Task: estimate the r²SCAN+rVV10 result for a surface Ru atom (bonded to H and 9 Ru, and to C of the adsorbate; level with the adsorbate-free surface's top heavy atom; one of 2 alike) beside intact adsorbed Hf(MeCp)2Me(OMe) on bare Ru(0001) surface (coverage 0.63 × 10¹⁴ cm⁻²) (remark: partly dissociated, with a bond stretched by over 18%; at best metastable, as a reacted form is lower).
Answer: Ru-H bond distance 2.01 Å, shortest Ru–Ru bond length 2.59 Å, largest bonded Ru–Ru distance 2.75 Å and distance from surface Ru to the bonded C atom of the adsorbate 2.61 Å

Task: estimate the r²SCAN+rVV10 result for a Ru atom (bonded to H and 6 C, and to 3 Rh of the surface) of intact adsorbed Ru(EtCp)2 on bare Rh(111) surface (coverage 1.01 × 10¹⁴ cm⁻²) (remark: partly dissociated, with a bond stretched by over 18%).
Answer: Ru-H bond distance 1.90 Å, shortest Ru–C bond length 2.17 Å, longest Ru–C bond 2.51 Å, shortest Ru–Rh bond length to the surface 2.60 Å, length of the longest bond from ruthenium to surface rhodium 2.68 Å and z coordinate relative to the highest non-hydrogen atom of the slab without adsorbate 2.2 Å